r2SCAN+rVV10 gives the (121) surface of ZnF2 [Pbcn] a surface energy γ of 0.8 J m-2. DFT (r2SCAN) predicts that the (2 0 1) facet of cubic Ga1 Mn1 V6 [Pm-3] has a surface energy γ of 2.7 J m-2. r2SCAN+rVV10 predicts that Zn in an interstitial position (Zn_i) in tetragonal ordered Mg0.2Hg0.8Te [I-4m2] (remark: with one Hg atom pushed out of its site, may include the filling of a band, with the framework broken) has an E_bind (single Zn interstitial) of -0.67 eV. Experiment gives CoAsS (P213) a density of 6.275 g/cm³ (cobaltite, NiSbS type, 298 K, X-ray diffraction). DFT (r2SCAN) gives CoAsS [P213] a ρ of 6.41 g/cm³, an energy relative to the most stable decomposition products of 12 meV per atom and a cohesive energy (E_coh) of 3.97 eV/atom. band alignment in G0W0 (on r2SCAN's bands) gives the (0 0 1) facet of monoclinic CdC6O4N10H8 [C2/c] an ionisation energy of the most stable surface (G₀W₀) of 7.47 eV and an EA (G0W0, most stable surface) of -0.05 eV. HSEsol predicts that triclinic Cu1 Ni7 S16 [P-1] has an E_f of -0.6 eV/atom. DFT (r2SCAN) gives orthorhombic ordered Mg0.75Cd0.25S [Pmn2_1] a ρ of 2.79 g/cm³, an energy relative to the most stable decomposition products of 17 meV per atom and a cohesive energy (E_coh) of 3.70 eV/atom. DFT (r2SCAN) gives the (2 1 2) facet of tetragonal Sb1 Sc1 Zr2 [P4_2/mmc] a surface energy γ of 1.3 J m-2. hybrid DFT (HSE06) predicts that orthorhombic Al1 Cd1 S1 Sb1 [Pna2_1] has a theoretical energy band gap of 2.0 eV. HSE06+D3 predicts that monoclinic B1 K3 P2 [C2/c] has a total magnetic moment per atom of 0.0 μB per atom. r2SCAN+rVV10 gives monoclinic Hg1 Na3 Rb1 [P2_1/m] a rigidity modulus of 4 GPa and an E of 10 GPa. DFT (r2SCAN) gives Heusler YPd2Sn a bulk modulus of 118 GPa. hybrid DFT (HSE06) gives orthorhombic Hg1 Na1 O4 P1 [Cmcm] a theoretical min. direct gap of 3.64 eV. r2SCAN+rVV10 predicts that orthorhombic Gd2 Os1 [Pnma] (remark: the magnetic order is undecided) has a total magnetic moment per atom of 4.9 μB per atom. DFT (r2SCAN) gives the (0001) facet of trigonal Fe5 Sn1 [P-3m1] a vacuum work function of 4.6 eV. DFT (r2SCAN) gives cubic B1 Ir6 Zr2 [Fm-3m] a ρ of 17.01 g/cm³, an energy relative to the most stable decomposition products of -130 meV per atom, a cohesive energy (E_coh) of 7.57 eV/atom and a DOS at E_F of 0.36 per eV per atom. Experimentally, Na4 Se4 Sn1 (tetragonal) has a band gap of 2.17 eV (single crystal). hybrid DFT (HSE06) gives tetragonal Na4 Se4 Sn1 [P-42_1c] a theoretical energy band gap of 2.5 eV. DD-RSH-CAM with spin-orbit coupling predicts that tetragonal Ag1 La1 O1 S1 [P4/nmm] has a theoretical energy band gap of 2.8 eV. DFT (r2SCAN) predicts that the (1 1 2) facet of orthorhombic Pd1 Si1 Ti1 [Pnma] has a surface energy γ of 2.0 J m-2. DFT (r2SCAN) predicts that Dy2ThGa4 [Immm] has a volume of 23 Å3/atom. DFT-PBEsol predicts that Hf3Zr2N4 [C2/m] has a volume of 13 Å3/atom. DD-RSH-CAM, as a correction to r2SCAN predicts that the (0001) facet of hexagonal Ba4 Nb2 O9 [P6_3/m] has an E_vac − E_VBM (DD-RSH-CAM) of 5.10 eV and an E_vac − E_CBM (DD-RSH-CAM) of -1.71 eV. DFT (r2SCAN) predicts that cubic C1 Hf3 S3 [I4_132] has a total magnetic moment per atom of 0.0 μB per atom. r2SCAN+U predicts that cubic Co7 Nb8 O48 Sc1 Sr16 [Fm-3m] has an E_f of -2.9 eV/atom. hybrid DFT (HSE06) predicts that trigonal K2 Pt3 Se6 Sn1 [P-3m1] has a theoretical min. direct gap of 2.05 eV and a theoretical SOC-corrected band gap of 2.00 eV. DFT-PBEsol gives monoclinic Cu8 Ge3 [C2/m] a volume of 12 Å3/atom. r2SCAN+rVV10 gives rhombohedral Bi1 Ga1 Sn2 [R3m] a volume of 33 Å3/atom. DFT (r2SCAN) predicts that rhombohedral Mo1 W6 [R-3] has a volume of 16 Å3/atom. DFT (r2SCAN) gives orthorhombic In1 S6 Sm3 [Pnnm] (remark: 4f moments left out) a total magnetic moment per atom of 0.0 μB per atom. DFT (r2SCAN) gives tetragonal Bi15 Fe1 O64 V16 [I-4m2] a volume of 14 Å3/atom. DFT (r2SCAN) gives VPt8 [I4/mmm] a bulk modulus of 267 GPa. r2SCANh predicts that tetragonal O6 Pb2 Ti1 Zr1 [I4mm] has a theoretical min. direct gap of 3.86 eV, a theoretical SOC-corrected band gap of 3.14 eV, a ρ of 8.00 g/cm³ and an energy relative to the most stable decomposition products of 35 meV per atom.